| Crystal | System | Functional | Remark | E_seg at the most stable segregation site, relative to a substitutional site in bulk CuAl2 (negative if bound) [eV] |
|---|---|---|---|---|
| W substituting for Cu at the coincidence interface of Al-terminated θ-CuAl2(001) with N-terminated WC-type TaN(0001) | one solute atom per 1.08 nm², matched at 3:15 surface cells, rotated by 15°, TaN strained by 0.1% and -3.7% | DFT (PBEsol) | not checked against measurements; an idealized interface, with no sites tried inside the TaN | -1.10 |
| Co substituting for Cu at the coincidence interface of Al-terminated θ-CuAl2(001) with Ti(0001) | one solute atom per 1.08 nm², matched at 3:15 surface cells, rotated by 15°, Ti strained by 0.1% and -3.6% | RPBE | not checked against measurements; an idealized interface, with no sites tried inside the Ti; the partner has distorted; the interface was relaxed in a higher electronic state | -0.01 |